AgInSc2 (P4/mmm, No. 123) by DFT-r2SCAN → Sc-3d N(E_F) per eV per Sc atom 1.18, Ag-4d N(E_F) per eV per Ag atom 0.088, In-5s N(E_F) per eV per In atom 0.017, In-5p N(E_F) per eV per In atom 0.27
ErGe2Ir (Immm, No. 71) by DFT-r2SCAN → elastic constant C44 70.5 GPa, elastic constant C55 35.2 GPa, elastic constant C66 59.7 GPa
Ag2Cr2S6V (C2/m, No. 12) by DFT-r2SCAN → minimum V–S interatomic distance 2.28 Å, minimum Cr–S interatomic distance 2.34 Å, minimum Ag–S interatomic distance 2.36 Å
In3N3Y4Zr2 (C2/c, No. 15) by DFT-r2SCAN → minimum Zr–N interatomic distance 2.26 Å, minimum Y–N interatomic distance 2.42 Å, distance between nearest indium atoms 3.07 Å